## m-HfO2(-111) with surface hydroxyls present as bridging OH (2.3 nm⁻²) and terminal OH (2.3 nm⁻²), HfCl4 adsorbed on a full inhibitor layer of butanethiol (bound by BuSH + OH* → C4H9S* + H2O; 3.8 per nm²), supercell area of 1.31 nm²
HSE06-D3(BJ)//r²SCAN+rVV10 results
remark: not checked against measurements; it binds more strongly between the inhibitors
adsorption energy of the intact molecule, negative when bound: -1.33 eV

## methylated a-SiO2 representing SiOCH, with surface densities of 2.8 nm⁻² for Si-CH3 and 1.4 nm⁻² for OH, hydridodimethylaluminium adsorbed on a full inhibitor layer of (dimethylamino)trimethylsilane (bound by SiMe3(NMe2) + H* → SiC3H9* + C2H7N; 0.7 per nm²), supercell area of 1.45 nm²
rev-vdW-DF2//r²SCAN+rVV10 results
remark: not checked against measurements; one patch of a glass that a learned potential made; the slab may have a lower form
adsorption energy of the intact molecule, negative when bound: -0.77 eV

## TiN(111) capped by 1 ML O in the next-layer N positions, with one in three O bearing H, dicarbonyl(cyclopentadienyl)cobalt adsorbed, supercell area of 0.93 nm²
RPBE//r²SCAN+rVV10 results
remark: not checked against measurements
adsorption energy of the intact molecule, negative when bound: 0.13 eV

## clean W(110) surface, MoO2Br2 adsorbed on a full inhibitor layer of butanethiol (bound by BuSH → C4H9S* + ½ H2; 6.1 per nm²), supercell area of 1.48 nm²
rev-vdW-DF2//r²SCAN+rVV10 results
remark: not checked against measurements; the adsorbed precursor is ionized, so this holds only at about one per cell
adsorption energy of the intact molecule, negative when bound: -0.68 eV